Computed values

Formula & Space group & System & observed & Functional & Remark & Result \\
\hline
Al6AsSb5 & P3m1 & - & - & PET-OMAD-S (machine-learned potential) & - & shear modulus (Hill average) 30.00 GPa; Young's modulus (Hill average) 75.73 GPa; elastic constant C11 97.94 GPa; elastic constant C12 32.20 GPa; elastic constant C13 28.22 GPa; elastic constant C33 104.5 GPa \\
tetraarsenic triselenide (As4Se3) & R-3m & at a pressure of 4.5 GPa & - & rev-vdW-DF2 & without LO-TO splitting & highest zone-center phonon 263 cm⁻¹ \\
Sr2Mg5Ga3 & Amm2 & - & - & PBEsol & - & formation energy -0.24 eV per atom \\
BaCu2AlS4 & I-42m & - & - & vdW-DF-C09 & - & volume 20.6 Å³ per atom \\
RbBa2TaO5 & Immm & (010) in-plane biaxial strain of -1.6% & - & r2SCAN+D3(BJ) & - & energy relative to the unstrained cell 6.109 meV/atom; mean in-plane stress, positive in tension -3.540 GPa \\
LaPtNAs & P4/nmm & - & - & PET-OMat-S (machine-learned potential) & - & volume 18.6 Å³ per atom \\
MgV2F6 & C2/m & - & - & r2SCAN+D3(BJ) & not the ground state & magnetic moment 0.67 μB per atom \\
Cu2InAlO4 & C2/m & - & - & LDA & - & electron effective mass 0.51 electron masses \\
Ti2IrSi2 & P4/mbm & - & - & PBEsol & - & lowest optical phonon at the zone centre (negative if imaginary) 82.61 cm⁻¹ \\
L12 Ni3Fe & Pm-3m & -1% uniaxial strain along [110] & unstrained Ni3Fe (Cu3Au type, Pm-3m): ordered moment 2.97 μB (for Fe, ordered, neutron diffraction) & PBEsol+SOC & - & density of states within about 0.2 eV of the Fermi level 0.789 states/eV per atom; largest spin moment on one atom 2.849 μB; largest orbital moment on one atom, in size 0.056 μB \\
Al5AsSb4 & R3m & (0001) in-plane biaxial strain of -0.8% & - & r2SCAN & - & energy relative to the unstrained cell 1.479 meV/atom; mean in-plane stress, positive in tension -1.063 GPa \\
VB & Pnma & on the lattice of MnB & - & optB88-vdW & - & density of states within about 0.2 eV of the Fermi level 0.238 states/eV per atom \\
CrMo3Ru2 & R-3m & - & - & WC & doubtful: it includes the strain energy of another functional's geometry & energy of mixing from Cr2Ru and Mo2Ru in the Fd-3m structure 19.18 meV/atom \\
BeZnS2 & I-42d & - & - & PBEsol & - & hole mass (harmonic mean over directions) 0.589 m_e; shear modulus (Hill average) 48.01 GPa; Young's modulus (Hill average) 121.8 GPa; elastic constant C11 132.6 GPa; elastic constant C12 66.98 GPa \\
Mo2OF8 & C2/m & - & - & r2SCAN+rVV10 & doubtful: two programs disagree under rVV10 & largest spin moment on one atom 0.600 μB \\
Sn3PbSi2 & Imm2 & - & - & LDA & - & formation energy 0.18 eV per atom \\